With r²SCAN+D3(BJ)-ATM, we obtain for a neutral vacant oxygen site (next to 2 In and 1 Tl) in InK<sub>2</sub>O<sub>4</sub>Tl in P2/m, #10 (32-atom cell, from the pure elements) a formation energy of 3.57 eV.

Calculations on Sc5Se4S in Immm with PET-MAD-S 1.6 (machine-learned potential) yield a volume of 19.8 Å³/atom.